Computed values

Crystal  Space group  System  Functional  Remark  Result
Y(OH)2(H2O)–OY(OH)2(H2O) + H3O⁺(aq) (Y–O acid hydrolysis, Y2O3 cluster model)  -  3 further explicit waters, etchant at 1 mol/L, hydrolysis  LC-ωPBE-D3(BJ)/SMD//B3LYP-D4  this method missed its lab check; the change with temperature is unreliable; the metal has fewer neighbors than in many solids, so may react far more easily than its film; the metal may hold too few waters; ωB97M-V's barriers on metals are below measured ones; forms with a further bridge, which can be much lower, were left out  per-bond log10 TST rate (rate in s⁻¹) for 1 M etchant at T = 80 °C 4.7; per-bond log10 TST rate (rate in s⁻¹) for 1 M etchant at T = 160 °C 5.9
gas-phase reaction Ir(allyl)(cod) → Ir(cod) + allyl  -  cod: 1,5-cyclooctadiene  r²SCAN-D4//PBE0-D3(BJ)  not checked against measurements  bond dissociation enthalpy at 298 K 364.4 kJ/mol
hydroxylated wurtzite ZnO(0001) with 5.6 bridging OH per nm², plus 5.5 HF per nm² adsorbed on it  -  reaction HF(g) → HF(surface, split or whole), 1.08 nm² cell  RPBE//r²SCAN+rVV10  not checked against measurements; a rebuilt layer, which a real surface needn't reach; the polar slab has an unscreened field  mean reaction energy between zero coverage and this coverage -1.15 eV; interval-averaged reaction energy (coverage from 3.7/nm² to the current coverage) -1.03 eV
interstitial hydrogen in low-density amorphous InGaZnO4 (5.24 g/cm³)  -  charge -1, with H bonded to In at 1.79 Å, In at 1.92 Å, and 2.35 Å from the nearest O  r2SCAN meta-GGA  a learned potential made the glass; this method's wavenumbers just missed their lab check  highest harmonic vibrational frequency of H 1641 cm⁻¹; Bader charge of the hydrogen atom -0.41 e
β-Si3N4  -  N-on-Si antisite, charge +2, Cs symmetry, local vibrational mode: the 2nd highest of 4  r2SCAN meta-GGA  may lie within the host's longitudinal optical band  fraction of the mode's kinetic energy localized on the defect's N atom 0.51; normalised kinetic energy distribution (KED) weight in the mode for a neighbouring N atom 1.35 Å away from the defect's N 0.08; normalised kinetic energy distribution (KED) weight in the mode for a neighbouring N atom 1.36 Å away from the defect's N 0.07; normalised kinetic energy distribution (KED) weight in the mode for a neighbouring N atom 1.37 Å away from the defect's N 0.07; polar angle θ of the displacement relative to c (defect N) 1 deg
pristine Mo(110)  -  C atom (bonded to 2 C and N, and to Mo of the surface) of intact adsorbed aniline, coverage 0.89 per nm²  r²SCAN ΔSCF on r²SCAN+rVV10 geometries  not checked against measurements  core-level C 1s binding-energy shift (relative to C bonded to N and 2 C in gaseous aniline, after adding the adsorbate-free surface's work function) -0.87 eV; initial-state part of the C 1s shift (relative to C bonded to N and 2 C in gaseous aniline, after adding the adsorbate-free surface's work function) 2.23 eV; final-state (screening) part of the C 1s shift (relative to C bonded to N and 2 C in gaseous aniline, after adding the adsorbate-free surface's work function) -3.10 eV
amorphous indium gallium zinc oxide with an atomic ratio of In:Ga:Zn = 1:1:4  -  In atom (with a share of the trapped electrons; neighbours O at 2.04, 2.17, 2.28 and 2.33 Å; nearest metal In at 2.77 Å; 4.16 Å from the defect) at interstitial H (charge -1; as a hydroxyl; nearest metals Ga at 2.5 Å, Zn at 2.7 Å, In at 2.8 Å, Ga at 3.4 Å and Zn at 3.6 Å)  r2SCAN meta-GGA  a learned potential made the glass; metals trap two of the electrons, and in HSE06 such forms are almost never as stable as charge +1; includes a lasting rearrangement of the glass  excess s-electron population in the atomic sphere over that of the same atom in the absence of the defect 0.10
NH3 adsorbed on tetragonal SrTiO3(001) with a hydroxylated SrO termination carrying 3.3 OH shared between two Sr atoms and 3.3 lattice OH per square nanometre  -  coverage 0.83 per nm², intact  rev-vdW-DF2//r²SCAN+rVV10  not checked against measurements; the real surface's reconstruction is left out; the surface is metastable, as it has a lower form  E_ads (negative for stable adsorption) -0.59 eV
the reaction Si3H8* → SiH3SiHSiH3* + H* on Si-terminated MnP-type RhSi(011) (axes b < a < c)  -  -  harmonic transition-state theory on r²SCAN+rVV10//rev-vdW-DF2  the same calculation in rev-vdW-DF2 missed its lab check on barriers; it probably has a faster way to split  log₁₀ of the forward rate constant kf (s⁻¹) at 200 °C 4.2; log₁₀ of the forward rate constant kf (s⁻¹) at 300 °C 6.2; log₁₀ of the forward rate constant kf (s⁻¹) at 400 °C 7.6; log10 of the reactive uptake coefficient per gas-surface collision at T = 300 °C -1.0
Al(Me-amd)(C2H5)2/NiAl(110) (Al/Ni termination)  -  Me-amd: N,N'-dimethylacetamidinate  r²SCAN+rVV10//rev-vdW-DF2  the same calculation in rev-vdW-DF2 missed its lab check  adsorption energy (negative values indicate binding) -1.64 eV; ΔE_form (ref. Al(s), CH4(g), NH3(g), H2(g)) 5.37 eV
gaseous GeH3(OtBu)  -  name: (tert-butoxy)germane  binary-encounter-Bethe (BEB) theory on Hartree-Fock orbitals with an ωB97M-V threshold  not checked against measurements  maximum of the total ionization cross section σ_ion(E) for electron collisions 16.1 Å²; electron energy at the ionization cross section maximum 76 eV
formation of the NO⁻ fragment ion from gas-phase Co(CO)(NO)(N2)⁻ by neutral loss of Co(CO)(N2)  -  -  ωB97M-V//ωB97X-D3(BJ)  not checked against measurements; the double hybrid and the other functionals disagree; spin-contaminated  dissociation energy at 0 K 2.55 eV
splitting of surface-bound CH3N into surface-bound CH2N and one hydrogen adatom on the silicon/titanium-terminated (131) face of C54 TiSi2 (a-axis shortest, c-axis longest)  -  -  rev-vdW-DF2  -  breaking C-H bond distance at the TS 1.80 Å; ν‡ (magnitude of the imaginary frequency, fixed slab) 839 cm⁻¹; net charge on the adsorbate at the saddle point (Bader partitioning) -1.54 e; zero-point energy contribution to the forward activation barrier -0.16 eV
TiN(001)/monoclinic HfO2(010)/TiN(001) capacitor  -  Hf atom (bonded to 6 O at 2.02 to 2.22 Å and 1 N at 2.59 Å; bonded to the added O; 2.6 Å into the monoclinic HfO2(010) from the electrode's outer plane) at interstitial O (2.1 Å into the monoclinic HfO2(010) from the electrode's outer plane) in a stack  r2SCAN meta-GGA  one small model of the interface; the stack has a lower, rebuilt form; includes a wider rearrangement of the stack; atoms move off their sites  ground-state Bader charge of Hf 2.74 e; electron gain Δn at the core-hole site (bands within ~1 eV of EF) 0.38
hydroxylated monoclinic ZrO2(-111), with 4.5 bridging OH per nm²  -  reaction O-[C3H9Si]* + HfCl4 → O-HfCl3* + [C3H9Si]Cl at a full inhibitor layer of (dimethylamino)trimethylsilane (bound by SiMe3(NMe2) + H* → SiC3H9* + C2H7N; 3.0 per nm²), less one molecule per cell,, 1.33 nm² cell, gas at 10 Pa  transition-state theory on HSE06-D3(BJ)//r²SCAN+rVV10  not checked against measurements; with estimated vibrations  log10 of the site-normalised net rate (s⁻¹) at 150 °C, parallel reactions not considered -3.4; log10 of the site-normalised net rate (s⁻¹) at 250 °C, parallel reactions not considered -0.2; log10 of the site-normalised net rate (s⁻¹) at 350 °C, parallel reactions not considered 1.9
Ru2Si  Pnma, No. 62  Ru_Si–Si_i defect pair, lowest such form found  r2SCAN meta-GGA  -  relaxation volume in a 96-site supercell 20.2 Å3; Bader net charge of the ruthenium atom in the antisite defect 0.01 e; Bader charge of the Si interstitial 1.33 e
reaction SiH2CH2CHCH2* → CH2CHCH2* + SiH2* on Si-terminated PtSi(011) (axes b < a < c)  -  -  rev-vdW-DF2  not checked against measurements  reaction energy E_rxn, non-interacting separate adsorbates 0.16 eV
TiCl4(ads) on freestanding ML-MoS2  -  coverage 0.72 per nm², intact  RPA+rSE@PBEsol//r²SCAN+rVV10  not checked against measurements  E_ads (negative for stable adsorption) -0.45 eV
a bilayer of MoSSe (S-Mo-Se from the bottom) in AbA BaB stacking  -  sites lettered from the bottom, anions in capitals  DFT-LDA  not checked against measurements  vertical separation between the closest atomic planes of neighboring layers 2.983 Å; potential step (top vacuum minus bottom vacuum) 1318.3 mV; rigid-layer shear mode frequency 22.4 cm⁻¹; ω_LBM (rigid layers) 35.8 cm⁻¹
adsorbed SiH2N(CH3)2 on W(110)  -  -  rev-vdW-DF2  -  Bader net charge Q_ads -0.43 e; ΔΦ (after minus before adsorption) at one adsorbate per 1.14 nm² -0.65 eV; wavenumber of the stiffest harmonic adsorbate mode 2984 cm⁻¹
SiHF_ads → SiF_ads + H_ads step on the Ru/Si-terminated surface of CsCl-type RuSi(110)  -  -  harmonic transition-state theory on r²SCAN+rVV10//rev-vdW-DF2  the same calculation in rev-vdW-DF2 missed its lab check on barriers  log₁₀ of the forward rate constant kf (s⁻¹) at 200 °C 7.1; log₁₀ of the forward rate constant kf (s⁻¹) at 300 °C 8.1; log₁₀ of the forward rate constant kf (s⁻¹) at 400 °C 8.9; log10 of the reverse rate coefficient in s⁻¹ per surface site at 300 °C, for unit coverages of the reacting species 7.2
Al  Fm-3m, No. 225  cleavage along a (111) plane doped with Pb at Al sites, 3.63 Pb per nm² or 1 per 4 primitive cells of the plane, neutral cell, cut between atomic planes 2.30 Å apart, with Pb on the relaxed surface after cleaving  r2SCAN meta-GGA  -  workfunction (of the face with Pb) 3.81 eV
anatase TiO2  I41/amd  F on O's site, in its lowest form at each charge  DD-r²SCAN  not checked against measurements  lowest of the three principal elastic dipole components, charge +1, Fermi level pinned to the VBM (positive = lattice dilation) 2.1 eV; intermediate principal double-force moment of the defect (elastic dipole, positive = expansive), charge +1, Fermi level at the top of the valence band 2.6 eV; highest elastic dipole principal value for the defect with charge +1, Fermi level at the top of the valence band (expansion positive) 2.7 eV
α-quartz SiO2  -  complex formed by a substitutional P impurity at the Si site and a substitutional As impurity at the Si site, charge +1, spin 1/2, about C1 symmetry, nucleus: Si with 4 O at 1.60 to 1.64 Å, 3.19 Å from the atom with the most spin  DD-PBE0 on HSE06 geometries  this charge is never the stable one; the isotropic part lacks core polarization  isotropic part of the ²⁹Si hyperfine tensor -22.8 MHz; anisotropic part b of the silicon-29 hyperfine interaction (where A∥ = a + 2b) -1.82 MHz
gas-phase protolysis Rh(cod)Cp + CH3OH → Rh(CH3O)(cod) + CpH  -  cod: 1,5-cyclooctadiene  transition-state theory with Eckart tunneling on ωB97M-V//ωB97X-D3(BJ)  this method missed its lab check on rates  log₁₀ of the second-order rate constant (cm³ molecule⁻¹ s⁻¹) in the infinite-pressure limit at 100 °C -31.9; log₁₀ of the second-order rate constant (cm³ molecule⁻¹ s⁻¹) in the infinite-pressure limit at 200 °C -28.0; log₁₀ of the second-order rate constant (cm³ molecule⁻¹ s⁻¹) in the infinite-pressure limit at 300 °C -25.7; log₁₀ of the second-order rate constant (cm³ molecule⁻¹ s⁻¹) in the infinite-pressure limit at 400 °C -24.0
Rh(cyclo[C(CHCH3)CHCHCHCH]) adsorbed at the (111) face of Rh  -  -  optB88-vdW//rev-vdW-DF2  the same calculation in rev-vdW-DF2 missed its lab check  formation energy relative to Rh(s), CH4(g) and H2(g) 6.26 eV
a free-standing (001) film of 6 cation layers cut from polar orthorhombic (Pca21) HfO2  -  polar axis c, with 1 × (F⁻ added on the positive face and H⁺ added on the negative face) per 26 Å² cell  one-shot HSE06 on r²SCAN+rVV10 orbitals and geometries  not checked against measurements; sensitive to the arrangement of H; the k-mesh can miss a band edge  electron affinity χ of the positively poled surface, referenced to the bulk conduction band minimum 1.25 eV; bulk-based EA of the negatively polarized surface 1.34 eV
rhombohedral LiNbO3  R3c, No. 161  substitutional As impurity at the Li site  HSE06 hybrid DFT  this charge state isn't settled  nearest-neighbor As-O distance (charge state +4) 1.82 Å; displacement of As from the lattice site in charge state +4 0.21 Å; nearest-neighbor As-O distance (charge state +2) 1.88 Å; displacement of As from the lattice site in charge state +2 0.22 Å
AlP  F-43m  Cd on Al's site at the intrinsic stacking fault on (111), charge -1  r²SCAN (VASP)  -  Bader charge of Cd at the site nearest the fault plane 0.6 e; d_min(Cd–P) at the site closest to the fault plane 2.521 Å; off-center displacement of Cd at the site closest to the fault plane 0.03 Å; Bader charge on Cd in the bulk-like region far from the fault 0.6 e; shortest Cd–P bond length far from the fault 2.518 Å; off-center displacement of Cd far from the fault 0.01 Å
the aqueous cleavage of the Si-Cl bond of Si(SiH3)3-Cl (a cluster model of silicon after a halogen's etch) by OH⁻  -  3 further explicit waters, etchant at 1 mol/L, direct path with no adduct  PBE0-D3(BJ)/SMD//B3LYP-D4  this method missed its lab check  reactant-complex free energy at 25 °C, referenced to the free reactants 46.5 kJ/mol; product-complex free energy at 25 °C, referenced to the free reactants -66.3 kJ/mol
dissociative electron attachment to gas-phase CH2I yielding I⁻ and CH2  -  -  r²SCAN-D4//ωB97X-D3(BJ)  not checked against measurements  reaction threshold energy from thermochemistry at 0 K -0.23 eV
D022 Al3Hf  -  D022 structure  PBEsol + Boltzmann transport  the same calculation in r2SCAN missed its lab check  electron mean free path λ along a at 295 K, from the ρλ product and the phonon-limited resistivity 15.6 nm; EMFP at 295 K, ∥ c (ρλ product / phonon-limited resistivity) 15.6 nm; current-weighted electron MFP along a at 295 K 16.8 nm; λe along c (current-weighted, T = 295 K) 16.2 nm